Formula; Symmetry; Case; Functional; Remark; Result
the gas-phase dissociative electron attachment e⁻ + MnO2Cl → MnOCl⁻ + O; -; -; B2GP-PLYP-D3(BJ)//ωB97X-D3(BJ); "not checked against measurements; a ground state's spin is unsure; spin-contaminated"; thermochemical onset at 0 K 1.17 eV
GeH(OH)₂–SiH₃ + H2O (aqueous Ge–Si cleavage, SiGe cluster model); -; 3 further explicit waters, in pure water, direct path with no adduct; r2SCAN-D4/SMD//B3LYP-D4; "this method missed its lab check; in ωB97M-V/SMD it lies below a neighboring minimum, so is no barrier from that side"; Gibbs free energy of TS2 (2 H transfers) relative to the separated reactants at 25 °C 132.6 kJ mol⁻¹
scandium–bismuth neutral-atom pair in isolation; -; lowest electronic state found, head-on collision, by centre-of-mass energy; scalar-relativistic PBE0; "not checked against measurements; lacks spin-orbit coupling, which matters here"; "minimum internuclear distance at a collision energy of 1 eV 2.080 angstrom; minimum internuclear distance at a collision energy of 3 eV 1.971 angstrom; minimum internuclear distance at a collision energy of 10 eV 1.761 angstrom; minimum internuclear distance at a collision energy of 30 eV 1.494 angstrom; minimum internuclear distance at a collision energy of 100 eV 1.180 angstrom"
an O vacancy near the interface of Si4O5N2 on Si(001); -; 4.7 Å into the amorphous Si4O5N2 from interface 1, total charge +1, reaction: among the atoms of Si-H-Si, a step that breaks Si-H and forms N-H; HISS; "one path at one site in one model; a more direct path may be much lower; not checked against measurements"; energy barrier from the initial state to the transition state 3.41 eV
one F atom filling a single Al vacancy 4.2 Å beneath the Al/Ru-terminated (110) facet of RuAl; -; -; rev-vdW-DF2; -; "vertical position of F above the clean surface's outermost atoms -4.20 angstrom; distance of F from the ideal lattice position 0.53 angstrom; minimum F–Ru interatomic distance 2.25 angstrom; minimum F–Al interatomic distance 2.58 angstrom; net Bader charge of F -0.66 e; maximum host-atom displacement 0.12 angstrom"
amorphous SiO2 with 4.1 F per nm²; -; etch step (*O)2SiF2 + HF(g) → (*O)SiF3 + *OH (HF breaking the Si-O back bond), at the Si that starts bonded to F at 1.56, F at 1.58, O at 1.60 and O at 1.61 Å, whose 1.61 Å bond breaks, 1.45 nm² cell; RPBE//r2SCAN+rVV10; "not checked against measurements; one patch of a glass that a learned potential made; one site of one small amorphous model; the surface is metastable, as it has a lower form"; "pre-reaction adsorption energy (negative = favorable) 0.21 eV; ΔE_rxn from isolated reactants to product -0.11 eV"
aqueous-phase [Hf(OH)₂(H₂O)₆]2+; -; dodecahedral, singlet; B3LYP-D4/C-PCM with no outer waters; -; "O-H bond distance (most positive H) 0.971 angstrom; E_ZPE 460.3 kJ mol⁻¹; coordination number of Hf 8"
the reaction CHNH2* → CNH2* + H* on Si-terminated tetragonal MoSi2(112); -; -; RPBE//rev-vdW-DF2; "not checked against measurements; the surface itself rearranges"; energy of reaction with all species adsorbed separately -0.19 eV
cleavage of the Si-N bond in SiH(OH)₂-NHSiH₃ (a Si3N4 model cluster) by aqueous F⁻; -; 3 further explicit waters, etchant at 1 mol/L, associative path; ωB97M-V/C-PCM//B3LYP-D4; "this method missed its lab check; the change with temperature is unreliable; ωB97M-V's Si-N barriers are far below those from measured etch rates"; decadic logarithm of the Eyring–Polanyi rate per bond in s⁻¹ at 80 °C with etchant at 1 mol dm⁻³ 2.3
amorphous InGaZnO_x (In/Ga/Zn molar ratio 5/1/3); -; O atom (bonded to 4 In at 2.13 to 2.30 Å), defect-free, quenched sample 2; LAK on r2SCAN geometries; "such values missed their lab check; a learned potential made the glass"; electric quadrupole coupling constant C_Q of the O-17 nucleus -2.64 MHz
(O₂)_i in amorphous In–Ga–Zn–O (In:Ga:Zn = 4:2:3); -; at a site beside a void where it rests at charge -1 as a superoxide ion, with O bonded to Zn at 2.10 Å, Zn at 2.17 Å, and O bonded to Zn at 2.05 Å, Zn at 2.48 Å, Fermi level at the conduction band minimum, against O2 gas; HISS; "a learned potential made the glass; not checked against measurements, and a related check on crystals missed; without dispersion; one site in one model"; energy required to form the defect in charge state -2 -0.44 eV
TiN(001)/a-HfO₂/TiN(001) stack with 5.2 extra O atoms per nm²; -; "N atom (bonded to 1 C at 1.32 Å, 2 Ti at 2.05 to 2.10 Å and 1 Hf at 2.28 Å; bonded to the added C; 1.2 Å outside the electrode's outer plane) at interstitial C (in the electrode's outer plane) in a stack"; PBEsol ΔSCF on r2SCAN geometries; "atoms' shifts narrowly missed their lab check; one small model of the interface; the stack has a lower, rebuilt form; includes a wider rearrangement of the stack; atoms move off their sites"; "N 1s BE shift vs. the same atom without the defect 0.48 eV; initial-state part of the defect-induced N 1s BE shift (same atom, with vs. without the defect) 0.20 eV; screening part of the defect-induced N 1s core-level shift (same atom, with vs. without the defect) 0.28 eV"
a-Si₃N₄ surface bearing 4.3 NH₂ groups and 4.3 NH groups per nm²; -; reaction N-H* + Si(nPr)(OMe)3 → N-Si(nPr)(OMe)2* + MeOH (Si(nPr)(OMe)3 = trimethoxy(propyl)silane), 1.16 nm² cell, gas at 10 Pa; transition-state theory on optB88-vdW//r2SCAN+rVV10; "not checked against measurements; its edge-sharing tetrahedra may be unusually reactive; one patch of a glass that a learned potential made; the slab has a lower form"; "Arrhenius-form activation energy for release of the gaseous product from the surface at 250 °C 0.48 eV; log10 k in s⁻¹ for the product desorption step at 250 °C 10.9"
the gas-phase dissociation SiCl2(NCMe) → SiCl(NCMe) + Cl; -; NCMe: acetonitrile; r2SCAN-D4//ωB97X-D3(BJ); not checked against measurements; BDE at 0 K 3.85 eV
alpha-Al2O3; R-3c; C on O's site, charge -1, spin 1/2, about C2 symmetry, nucleus: Al with 1 C at 1.88 Å and 5 O at 1.88 to 2.06 Å, 1.88 Å from the atom with the most spin, mean of 2 alike; PBEsol on HSE06 geometries; the isotropic part lacks core polarization; "²⁷Al isotropic hyperfine coupling constant -10.7 MHz; axial part b of the aluminum-27 hyperfine interaction (A∥ = A_iso + 2b) 3.33 MHz"
amorphous HfO₂ with 6.7 F/nm²; -; etch step *HfF4 + *O + HF(g) + HF(g) → *HfF4-F + *O-H + HF(g) (HF splitting its H-F bond over HfF4 and O, with a second HF as the proton's relay), at a site where one Hf atom starts bonded to O at 1.96, O at 2.03, O at 2.03, F at 2.16, F at 2.18, F at 2.25, F at 2.43 Å, 1.19 nm² cell; r2SCAN+rVV10; "not checked against measurements; one patch of a glass that a learned potential made; one site of one small amorphous model; other bonds change too; the product isn't quite the equation's; the surface is metastable, as it has a lower form"; "reaction energy from the separated reactants to the separated products -1.30 eV; energy of reaction from the isolated reactants to the adsorbed products, without desorption -1.82 eV; reaction energy of the product desorption step 0.52 eV"
polar Pca2₁ Hf₀.₅Zr₀.₅O₂ containing Mg on 3.12% of cation sites together with compensating O-site vacancies on 1.56% of O sites; -; (111) film at -2% biaxial strain, one quasi-random Zr16Hf15MgO63 cell, uniform polarization reversal with the polar and spacer layers swapping roles; r2SCAN; not checked against measurements; "transition-state energy for polarization switching, relative to the initial polar state 43.2 meV per formula unit; energy offset of the reversed-polarization state from the starting state, without dopant migration 25.0 meV per formula unit; c-axis spontaneous polarization, half the polarization change on switching 51.0 μC cm⁻²"
amorphous InGaZnO4 of low density (5.24 g/cm³); -; "Zn atom (bonded to 4 O; 3.10 Å from the defect) at an O vacancy holding two H (charge +2; as one H on metal and a hydroxyl; the missing O was bonded to 2 Ga and 1 Zn; nearest metals Ga at 1.8 Å, Zn at 2.0 Å, Ga at 2.7 Å, Zn at 3.1 Å and Zn at 3.6 Å)"; LAK on r2SCAN geometries; "such values missed their lab check; a learned potential made the glass"; ⁶⁷Zn quadrupole coupling C_Q (eQV_zz/h) 39.1 MHz
niobium monosulfide; P6̄m2; r2SCAN structure; HSE06; -; "product of bulk resistivity and electron mean free path for current along a, with constant mean free path 9.39 ×10⁻¹⁶ Ω m²; (ρ₀λ)_c, constant mean free path 6.36 ×10⁻¹⁶ Ω m²; ρ·λ (constant-MFP model, with ρ taken as 3/Tr σ) 8.10 ×10⁻¹⁶ Ω m²"
gas-phase oxidative addition Ir(C2H4)(acac) + Si2H6 → Ir(C2H4)(SiH3)2(acac); -; acac: acetylacetonate; ωB97X-D3(BJ); the bond is only partly broken in the product; "reaction entropy change ΔS at 298 K and a pressure of 1 bar -178.5 J/(mol K); ΣZPE(products) − ΣZPE(reactants) 11.5 kJ mol⁻¹"
interstitial hydrogen near the interface between amorphous Al₂O₃ and the underlying amorphous InGaZnO₄; -; 5.2 Å into the amorphous Al2O3 from interface 2, bonded to 1 O at charge +1, bonded to 3 Al at charge -1; HISS; "one site in one model; shallow levels aren't counted"; stable charge state q for any EF in the a-InGaZnO₄ gap 1 e
AlH2(iPr-amd) adsorbed on Al/Ni-terminated NiAl(110); -; iPr-amd: N,N'-diisopropylacetamidinate; RPBE//rev-vdW-DF2; the same calculation in rev-vdW-DF2 missed its lab check; "adsorption energy, with more negative values meaning stronger binding -1.11 eV; formation energy ΔEf with respect to solid aluminum and gaseous CH₄, NH₃ and H₂ 6.83 eV"
clean molybdenum (110) surface; -; ordered monolayer of the thiol C2H6S (R-SH → RS* + ½ H2, R = ethyl), 3.58 molecules per nm², 1 per cell; rev-vdW-DF2; -; "average number of bonds anchoring the adsorbate to the surface 3 per molecule; avg. bond length, adsorbate S to substrate Mo 2.45 angstrom"
gaseous TiF3(thf); -; name: trifluoro(tetrahydrofuran)titanium; ωB97M-V//ωB97X-D3(BJ); not checked against measurements; adiabatic IP 6.83 eV